Simulation summary

| compound | symmetry | system | method | remark | surface energy γ [J/m^2] |
|---|---|---|---|---|---|
| ordered Ba0.5Sr0.5I2 | P2_12_12_1 | (111) surface plane | r2SCAN+rVV10 | - | 0.31 |
| TlLuO2 | R-3m | (10-17) surface plane | r2SCAN | may be polar | 0.70 |
| Pt3Te8 | R-3 | (10-10) surface plane | RPBE | - | 0.11 |
| MnIn23As8Se23Br | Cm | (112) surface plane | r2SCAN+rVV10 | perhaps lowered by a distortion | 0.67 |